Simulation summary

Crystal & Symmetry & Case & Functional & Remark & Result \\
\hline
otherwise clean Si(001)-2×1 in which one P atom replaces the first atom's dimer partner & - & reaction H* + H* → H2(g) (recombinative desorption) at neighbouring atoms of two dimers in one row (Si-H and Si-H), surface supercell of 2.36 nm² & HSE06-D3(BJ)//r2SCAN+rVV10 & not checked against measurements; a bare dimer is flat rather than buckled in some state; its electronic state is in doubt & reaction energy ΔE$_{r}$ to the isolated products 2.09 eV; reaction energy with products still adsorbed 2.09 eV; energy cost of desorbing the gaseous product from the surface 0.01 eV \\
gallium antimonide & - & Sn-for-Ga substitution, defects of charge +1 at 1 × 10²⁰ cm⁻³, no scattering by free electrons or holes & HSE06 (partly with r2SCAN force constants) + T-matrix and Boltzmann transport & the same calculation in r2SCAN missed its lab check on dopants that give free carriers; the defect's scattering is probably a little low & lattice thermal conductivity reduction at room temperature 20 %; increase in thermal resistivity at room temperature 6.3 m K/kW \\
CH$_{3}$N(CH)NH$_{2}$/Ru(0001) & - & - & rev-vdW-DF2 & this method missed its lab check & formation energy taking CH$_{4}$(g), NH$_{3}$(g) and H$_{2}$(g) as reference states 2.14 eV \\
gas-phase dissociative electron attachment e⁻ + GeH3Et → GeH2Et⁻ + H & - & - & CCSD(T)//ωB97X-D3(BJ) & not checked against measurements & thermochemical threshold at 0 K 2.14 eV \\
pair of neutral O and W atoms in vacuum & - & lowest-energy state found, with respect to the isolated atoms & scalar-relativistic r2SCAN & not checked against measurements & potential energy of interaction with the atoms 0.5 Å apart 865.5 eV; potential energy of interaction with the atoms 0.6 Å apart 471.0 eV; potential energy of interaction with the atoms 0.7 Å apart 260.2 eV \\
Nb on graphene (one adsorbed atom) & - & - & rev-vdW-DF2 & the same calculation in r2SCAN+rVV10 missed its lab check on metal adatoms; functionals disagree on its spin & E$_{ads}$ (vs. isolated atom, negative = bound) -1.672 eV \\
Al$_{2}$O$_{3}$ on the In-terminated (001) face of InP & - & Al atom (bonded to 4 O at 1.75 to 1.84 Å; 1.1 Å into the amorphous Al2O3 from the interface) in a stack & HSE06 ΔSCF & atoms' shifts narrowly missed their lab check; one small model of the interface; the frozen core made Al's shifts 12% off in test molecules & Al 2p core-level shift with respect to the mean binding energy in the a-Al$_{2}$O$_{3}$ interior -0.19 eV \\
interstitial hydrogen near the interfaces of a Hf$_{0.5}$Zr$_{0.5}$O$_{2}$/SiO$_{2}$ bilayer dielectric on Si(001) & - & 1.0 Å from interface 1 into the Si, upper Si(001)–SiO$_{2}$ interface, q = +1: bonded to 2 Si, q = -1: bonded to 1 Si & TASK & one site in one model; not converged with the cell's size; its depth differs with its charge; the same calculation in HSE06 missed its lab check & energy of the +1/-1 charge transition level above the valence-band maximum of silicon 0.47 eV \\
vacuum-separated Hf$_{0.5}$Zr$_{0.5}$O$_{2}$ (011) slab containing 8 cation planes and constructed from the non-centrosymmetric orthorhombic structure (space group Pca2_1) & - & polarization along c, alternating Hf and Zr planes, 1 F⁻ adsorbed on the positive surface and as many H⁺ on the negative surface per 37 Å² cell & r2SCAN+rVV10 & not checked against measurements & bulk-referenced out-of-plane strain between cation planes 1 and 2 (labeled from the face with positive bound polarization charge) -21.5 %; bulk-referenced out-of-plane strain between cation planes 2 and 3 (labeled from the face with positive bound polarization charge) 10.1 %; bulk-referenced out-of-plane strain between cation planes 3 and 4 (labeled from the face with positive bound polarization charge) -3.1 %; bulk-referenced out-of-plane strain between cation planes 4 and 5 (labeled from the face with positive bound polarization charge) 2.5 %; bulk-referenced out-of-plane strain between cation planes 5 and 6 (labeled from the face with positive bound polarization charge) -2.3 %; bulk-referenced out-of-plane strain between cation planes 6 and 7 (labeled from the face with positive bound polarization charge) 4.6 % \\
AlN(0001) with 3/4 ML NH$_{2}$ and 1/4 ML NH$_{3}$ on the top-layer Al atoms & - & bis(ethylbenzene)molybdenum adsorbed, 1.00 nm² slab cell, gas phase at 10 Pa & transition-state theory on optB88-vdW//r2SCAN+rVV10 & not checked against measurements; a structure isn't fully relaxed; the polar slab has an unscreened field & log10 of the fractional coverage of physisorbed or chemisorbed intact molecules in equilibrium with the gas at 250 °C, not counting reactions -3.7 \\
a-Al$_{2}$O$_{3}$ slab with 7.2 surface OH per nm² & - & reaction [C6H6N]* + WCl5 → Cl* + [C6H6N]WCl4 at a full inhibitor layer of aniline (bound by aniline + OH* → C6H6N* + H2O; 4.5 per nm²), supercell area of 1.11 nm² & r2SCAN+rVV10 & one patch of a glass that a learned potential made; the slab has a lower form & transition-state W–N distance (reacting atoms) 2.16 Å; transition-state Cl–Al distance (reacting atoms) 2.54 Å; transition-state W–Cl distance (reacting atoms) 3.23 Å; transition-state N–Al distance (reacting atoms) 2.19 Å \\
cyclo[CH$_{2}$CH$_{2}$CH$_{2}$CH$_{2}$CH$_{2}$CH] adsorbed on the mixed Ru/Si-terminated (110) surface of CsCl-type RuSi & - & - & rev-vdW-DF2 & this method missed its lab check & formation energy referenced to gas-phase CH$_{4}$ and H$_{2}$ 4.01 eV \\
amorphous InGaZnO4 & - & Zn atom (neighbours O at 1.90, 1.91, 1.99 and 2.03 Å; nearest metal Zn at 2.86 Å; 4.37 Å from the defect) at an O vacancy holding two H (charge +1; as two H on metals; the missing O was bonded to 3 In and 1 Zn; nearest metals Zn at 1.7 Å, In at 2.3 Å, In at 2.3 Å, In at 2.5 Å and Zn at 3.0 Å) & LAK on r2SCAN geometries & a learned potential made the glass; the structure isn't a minimum in HSE06; this form is never the stable one in HSE06 & s-orbital spin population in the atom's PAW sphere 0.001 electrons; p spin population ρ$_{p}$ inside the atom's PAW sphere 0.003 electrons; atomic d spin population ρ$_{d}$ within the PAW radius 0.004 electrons \\
α-cristobalite SiO$_{2}$(101) surface with 4.9 single silanols/nm² & - & etch step (*O)3Si(CF3) + H2O(g) → (*O)3Si(OH) + CHF3(g) (H2O replacing CF3), in-plane cell area of 1.63 nm² & transition-state theory on r2SCAN+rVV10 & this method missed its lab check on barriers; a higher saddle may lie on the way & log10 of the reaction rate per free site in s⁻¹ from the gas phase at 1 Torr and 25 °C -14.6; log10 of the reaction rate per free site in s⁻¹ from the gas phase at 1 Torr and 250 °C -7.6; log10 of the reaction rate per free site in s⁻¹ from the gas phase at 1 Torr and 600 °C -3.8; log10 of the elementary-step rate constant in s⁻¹ from the adsorbed state at T = 25 °C -13.3; log10 of the elementary-step rate constant in s⁻¹ from the adsorbed state at T = 250 °C -2.6; log10 of the elementary-step rate constant in s⁻¹ from the adsorbed state at T = 600 °C 3.0 \\
otherwise H-covered 4H-SiC(000-1) with bilayer steps & - & band of the Si-H stretch of SiH3 bonded to Si (the higher in wavenumber of 2 such; one mode per cell) at the reacting site after the step SiH4(g) → SiH3* + H* (at an atom of a step's edge and the lower terrace's nearest (bare Si and bare C); with very narrow terraces), simulation cell of 2.6 nm² & r2SCAN+rVV10 & not checked against measurements; the product may have lower forms & IR intensity per cell from the dynamic dipole normal to the surface 0.5 km/mol \\
pair of neutral P and La atoms in vacuum & - & energies in the center-of-mass system, collision at zero impact parameter, lowest state found & scalar-relativistic Hartree-Fock & not checked against measurements & closest-approach distance at 1000 eV 0.575 Å; closest-approach distance at 3000 eV 0.3878 Å \\
Ge(100)-(2×1)-H phase with all dimers doubly occupied as H–Ge–Ge–H & - & band of the antisymmetric Hf-N stretch of N bonded to two C and Hf (mixed with the rock of CH3 bonded to N; one mode per cell) at the reacting site after the step Ge-H* + Hf(NEtMe)4 → Ge-Hf(NEtMe)3* + HNEtMe, simulation cell of 1.3 nm² & DFT (PBEsol) & not checked against measurements; the product may have lower forms; rough, from few k-points & IR intensity per cell summed over both in-plane directions 35 km/mol \\
breaking of the germanium–silicon bond of Ge(SiH$_{3}$)(OH)$_{2}$-SiH$_{3}$, a cluster mimicking SiGe, by the F⁻ anion with the NH$_{4}$⁺ cation in water & - & associative reaction path, 1 M etchant as a preformed complex, 3 added explicit waters & ωB97M-V/SMD//B3LYP-D4 & this method missed its lab check; ωB97M-V's barriers for Ge and SiGe are far above those from measured etch rates & Gibbs free energy barrier at 25 °C (largest rise from the reactants or any preceding minimum) 135.8 kJ mol⁻¹; log10(k$_{Eyring}$/s⁻¹) per bond at 25 °C with 1 mol/L pre-associated etchant -11.0 \\
amorphous Ta$_{2}$N with one added Pt atom & - & geometry-optimized from the largest cavities, site average & RPBE on r2SCAN geometries & not checked against measurements; a learned potential made the glass & incorporation energy with respect to bulk Pt -0.95 eV \\
the reaction Al(CH3)2(Cp)* → Al(CH3)2* + (Cp)* on Al-terminated γ-TiAl(110) & - & - & optB88-vdW//rev-vdW-DF2 & the same calculation in rev-vdW-DF2 missed its lab check; only an estimate, as no saddle converged; further bonds break past the saddle & activation barrier relative to the adsorbed reactant 0.37 eV; energy of the activated complex relative to the reactant in the gas phase -0.73 eV \\
SiO$_{2}$/Si$_{0.75}$Ge$_{0.25}$(110) system with the in-plane lattice parameter fixed to that of Si & - & Si vacancy (charge -2; 4.5 Å into the Si0.75Ge0.25 from the interface; nearest its centre are Ge at 1.7 Å, Si at 2.1 Å and Si at 2.1 Å) in a stack & PBEsol on HSE06 geometries & atoms' shifts narrowly missed their lab check; one small model of the interface & defect-induced Ge 2p BE shift in the initial-state approximation (one atom, 1.7 Å from the defect center) -0.39 eV; defect-induced initial-state Si 2p binding-energy shift for one atom 2.1 Å from the defect center (lower-valued of 2 site types at that distance) -0.71 eV; initial-state Si 2p BE shift due to the defect for the atom with the higher of 2 distinct values 2.1 Å from its center -0.24 eV; defect-induced Si 2p BE shift in the initial-state approximation (one atom, 2.3 Å from the defect center) -1.31 eV; defect-induced Ge 2p BE shift in the initial-state approximation (one atom, 3.4 Å from the defect center) -0.40 eV; defect-induced initial-state Si 2p binding-energy shift for one atom 3.6 Å from the defect center (lower-valued of 2 site types at that distance) -0.39 eV \\
gaseous MoCp(OH)2 & - & name: (cyclopentadienyl)dihydroxomolybdenum & r2SCAN-D4//ωB97X-D3(BJ) & not checked against measurements; a ground state's spin is unsure & vertical IP 6.19 eV; AIE 6.20 eV; EA (vertical) 0.04 eV; adiabatic electron affinity EA_ad 0.82 eV \\
dimerized Si(100) (2×1) precovered with one H per dimer atom and loaded with an additional 2.5 HCl per nm² & - & recoil ejection of H from the surface, individual trajectory of hydrogen recoiling perpendicularly outward from 0.32 Å below the slab's highest atom, initial kinetic energy 4.171 eV, 1 H–Si bond to the surface, 0 K, 1.18 nm² cell & r2SCAN molecular dynamics & - & mag. moment on the H (atomic spheres, 1.96 fs) 0.00 μB; mag. moment on the H (atomic spheres, 4.27 fs) 0.00 μB; mag. moment on the H (atomic spheres, 7.42 fs) 0.28 μB; mag. moment on the H (atomic spheres, 11.76 fs) 0.34 μB; mag. moment on the H (atomic spheres, 19.39 fs) 0.38 μB \\
the aqueous reaction H3PO4 + Al(OH)2(OAlF(OH)(H2O))(H2O) → P(O)(OH)2(OAlF(OH)(H2O)) + Al(OH)3(H2O) & - & undissociated molecules at 1 mol/L in pure water, no explicit solvent & ωB97M-V/C-PCM//B3LYP-D4 & checked against only a few measurements & Δ$_{r}$G(25 °C) 5.0 kJ mol⁻¹ \\
near-interface V_O at the 4H-SiC(0001)/Al$_{2}$O$_{3}$ interface & - & 5.9 Å into the amorphous Al2O3 from interface 1, the Si face, (0001), of 4H-SiC against Al2O3, at a site bonded to 3 Al, Fermi level at the VBM of 4H-SiC, against O2 molecules & HSE06 hybrid DFT & one site in one model; includes a wider rearrangement of the stack; not converged with the cell's size; not checked against measurements & E$_{f}$ (q = +1) 4.02 eV; E$_{f}$ (q = 0) 5.43 eV \\
zirconium trialuminide & Pm$\bar{3}$m & randomly distributed Zr_Al substitutional defects, 8% of Al sites, equivalent to 5.8 per 100 total lattice sites & DFT (PBEsol) & - & D$_{calc}$ 4.44 g/cc; volumetric strain with respect to the ideal crystal with an equal number of sites (error bar of at least 0.5 percentage points) 3.4 % \\
amorphous SiBCN containing 8 atomic percent hydrogen (modeled as Si$_{28}$B$_{24}$N$_{54}$C$_{8}$H$_{10}$) & - & reaction Si-C + HF → Si-F + H-C of one molecule with one Si-C bond, single typical site, bond length 2.01 Å, target Si coordination: 2 N and 2 C, leaving C coordination: 4 Si, angles to the bond at C: 91°, 115°, 117° & PBE0-D3(BJ) on r2SCAN+rVV10 geometries & the glass is a bond-switching model; this glass's gap and easiest reactions may be those of defects & computed electronic gap of the cell at k = 0 before the gas molecule enters 3.82 eV \\
Be-substituted m-phase HfO$_{2}$ (P21/c) with a Be cation fraction of 9.38% and a compensating O-vacancy fraction of 4.69% & - & zero pressure, one Hf$_{29}$Be$_{3}$O$_{61}$ SQS & HSE06 on r2SCAN+rVV10 geometries & not checked against measurements & computed band gap (counting any defect levels) 5.2 eV \\
the reaction Al(N(CH3)2)* → Al* + N(CH3)2* on Al-terminated Al3Ta(110) & - & - & rev-vdW-DF2 & - & stretched Al-N bond length in the TS geometry (bond breaking) 2.88 Å; abs(ν$_{imag}$) at the TS, rigid slab 110 1/cm; net Bader charge of the adsorbate at the transition state -0.64 e; ZPVE correction to the forward barrier height -0.05 eV \\
amorphous In-Ga-Zn oxide (In:Ga:Zn = 1:3:2) & - & O vacancy (charge +1; the missing O was bonded to 1 In and 2 Ga; nearest metals Ga at 1.8 Å, Ga at 1.8 Å, In at 2.5 Å, Ga at 3.0 Å and Zn at 3.2 Å) & r2SCAN meta-GGA & not checked against measurements; a learned potential made the glass; this form is never the stable one in HSE06 & square root of the second central moment of the full EPR spectrum due to In, Ga and H hyperfine interactions 46.8 mT; root-mean-square width of the entire electron spin resonance spectrum arising from indium, gallium and hydrogen hyperfine interactions (neglecting the nucleus that broadens it most) 26.7 mT; spin participation number divided by the number of atoms in the cell (N ≈ 170) 0.049 \\
fluorinated monoclinic ZrO2(-111), with 18.0 F per nm² & - & ligand transfer F* + TiCl4 → Cl* + TiFCl3, which hands Cl to a top Zr atom (originally bonded to 5 F and 3 O), 1.33 nm² cell & transition-state theory on rev-vdW-DF2//r2SCAN+rVV10 & r2SCAN+rVV10 missed its lab check on barriers; a higher saddle may lie on the way; a lower path may exist; the products lie above the transition state; the starting site has a lower form; the surface is metastable, as it has a lower form & log10 of the reaction rate per free site (s⁻¹) from the gas at 1 Torr and 150 °C -1.9; log10 of the reaction rate per free site (s⁻¹) from the gas at 1 Torr and 250 °C -1.5; log10 of the reaction rate per free site (s⁻¹) from the gas at 1 Torr and 350 °C -1.2; log10 k$_{ads}$→TS (s⁻¹) at 150 °C, adsorbed state as reactant 6.1; log10 k$_{ads}$→TS (s⁻¹) at 250 °C, adsorbed state as reactant 7.5; log10 k$_{ads}$→TS (s⁻¹) at 350 °C, adsorbed state as reactant 8.5 \\
a-In-Zn-O (cation ratio In:Zn = 1:5) & - & In atom (neighbours O at 2.06, 2.08, 2.10, 2.16 and 2.18 Å; nearest metal Zn at 2.90 Å; 2.93 Å from the defect) at an O vacancy (charge +2; the missing O was bonded to 3 In; nearest metals In at 2.1 Å, In at 2.3 Å, In at 2.9 Å, Zn at 2.9 Å and Zn at 3.1 Å) & HSE06 ΔSCF on r2SCAN geometries & not checked against measurements; a learned potential made the glass; includes a lasting rearrangement of the glass; without the cell's charged background, about 0.2 eV higher per unit of positive charge & E$_{B}$(In 3d) − ⟨E$_{B}$(In 3d, defect-free film)⟩ -0.43 eV \\